| Compound | Case | Functional | Remark | Isotropic hyperfine parameter a for ¹¹B [MHz] | Dipolar hyperfine coupling T of ¹¹B (A∥ = a_iso + 2T) [MHz] |
|---|---|---|---|---|---|
| c-BN | manganese dopant on a boron site, charge +2, spin 1, about Td symmetry, nucleus: B with 4 N at 1.56 to 1.58 Å, 4.44 Å from the atom with the most spin, mean of 12 alike | r²SCAN on HSE06 geometries | in a test radical the isotropic part was over 25% off the all-electron value | 0.05 | 0.29 |